Computed values

Calculations on KNCO (space group R3m) with DFT (PBEsol) yield an energy of formation of -1.02 eV per atom.

With DFT (r2SCAN), we obtain for wurtzite AlP (space group P6₃mc) (under biaxial strain of +0.8% in the (0001) plane) a lattice constant a of 3.893 Å, a lattice constant c of 6.323 Å, a density of 2.320 g/cm³, a mean distance to the nearest neighbour of 2.379 Å, a shortest distance from P to its first shell of neighbours of 2.379 Å and a longest distance from P to its first shell of neighbours of 2.380 Å. Measurements on unstrained AlP (cubic, F-43m) find a density of 2.4 g/cm³ (300 K).

With DFT (r2SCAN), we obtain for AgLiAu₆ (space group Cmmm) a mean distance from Li to its 12 nearest neighbours of 2.878 Å.

With hybrid DFT (HSE06), we obtain for ZnMnIn₂F₆ (space group Fm3̄m) (under biaxial strain of -1% in the (110) plane) (remark: without LO-TO splitting) a top optical phonon of 471 cm⁻¹.

Calculations on Ga₂ZnSSe₃ (space group P1) with DFT (PBEsol) yield a mean electron mass of 0.15 electron masses.

Calculations on Rh₅Ag₂ (space group I4/mmm) (+2% uniaxial strain parallel to [001]) with DFT (r2SCAN) yield a density of states within about 0.2 eV of the Fermi level of 1.118 states/eV per atom, an energy relative to the unstrained cell of 3.183 meV/atom and a uniaxial stress, positive in tension of 3.446 GPa.

Calculations on L1₁-ordered CuPt (under biaxial strain of +1.5% in the (112̄0) plane) with hybrid DFT (HSE06) (remark: without LO-TO splitting) yield a top optical phonon of 207 cm⁻¹.

With HISS, we obtain for Al₄CuIr₂ (space group R3̄m) (+1.5% shear, axes [11̄00] and [112̄0]) a density of states within about 0.2 eV of the Fermi level of 0.151 states/eV per atom, an energy relative to the unstrained cell of 1.027 meV/atom and a shear stress of 1.477 GPa.

With hybrid DFT (HSE06), we obtain for In₂BAlSb₄ (space group Pm) (remark: doubtful: it includes the strain energy of another functional's geometry) an energy of formation of 0.10 eV per atom.

With DFT (PBEsol), we obtain for Cd₃HgS₂Te₂ (space group P3m1) (remark: without LO-TO splitting) a top optical phonon of 274 cm⁻¹.

With r2SCAN+D4, we obtain for KCl (space group Cmcm) a static permittivity of 3.6. In the lab, KCl (sylvite, Fm-3m) shows a static permittivity of 4.75.

Calculations on Zn₂TiZrSi₄ (space group P4mm) (using the ZrTiCu₂Si₄ cell parameters) with hybrid DFT (HSE06) yield a computed band gap of 0.00 eV.

Calculations on PtAu₂Sc₃ (space group P4/mmm) with DFT (LDA) yield an energy of formation of -0.98 eV per atom.

Calculations on Cd₃GeN (space group Pm3̄m) with DFT (LDA) yield an energy of formation of 0.48 eV per atom.

Calculations on Al₂MoNb₃C₂ (space group P3m1) with DFT (PBEsol) (remark: doubtful) yield a resistivity from phonons at 300 K (along c) of 113.5 μΩ cm.

Calculations on wolframite TaInO₄ with hybrid DFT (HSE06) yield an energy of formation of -2.45 eV per atom.